DFT results

LDA predicts that a 5-layer stack of WS2 in AbA CaC BcB AbA BaB stacking (anion positions in capital letters, lowest atomic plane first) (remark: not checked against measurements) has a fixed lattice constant (a = a_monolayer) of 3.131 Å, an out-of-plane potential difference (top minus bottom, in vacuum) of 237.4 mV and an OOP 2D polarization (positive when pointing up) of 2.102 pC/m.